SrRh6B4 in P6/mmm by r²SCAN => energy of formation -0.5 eV/atom
W2O5(100) surface in Cmmm by r²SCAN => work function 4.2 eV